First-principles data

[transition-state theory on HSE06-D3(BJ)//r²SCAN+rVV10] a-SiO2 with a surface OH coverage of 4.1 per nm², reaction W(CO)6 → W(CO)5* + CO at a full inhibitor layer of (dimethylamino)trimethylsilane (bound by SiMe3(NMe2) + H* → SiC3H9* + C2H7N; 2.8 per nm²), supercell area 1.45 nm², p_gas = 10 Pa (remark: not checked against measurements; an unconfirmed saddle; one patch of a glass that a learned potential made; the slab has a lower form; with estimated vibrations): Ea(from adsorbed state, 250 °C) in the Arrhenius rate law = 2.22 eV, log10(k/s⁻¹) from the adsorbed state at 250 °C = -9.3, log10 of the rate constant of the reverse reaction in s⁻¹ at 250 °C = 8.0, log10 of the reactive sticking coefficient at 250 °C = -20.7
[transition-state theory on HSE06-D3(BJ)//r²SCAN+rVV10] amorphous Si3N4 surface with 4.3 NH2 nm⁻² and 4.3 NH nm⁻², reaction N-H* + Hf(OtBu)4 → N-Hf(OtBu)3* + tBuOH (Hf(OtBu)4 = tetrakis(tert-butoxo)hafnium) at a full inhibitor layer of acetic acid (bound by AcOH + NH2* → C2H3O2* + NH3; 4.3 per nm²), supercell area 1.16 nm², p_gas = 10 Pa (remark: not checked against measurements; crowded by its periodic images; from a constrained structure, not a true saddle; its edge-sharing tetrahedra may be unusually reactive; one patch of a glass that a learned potential made; the slab has a lower form; with estimated vibrations): Ea(from adsorbed state, 250 °C) in the Arrhenius rate law = 2.70 eV, log10(k/s⁻¹) from the adsorbed state at 250 °C = -16.0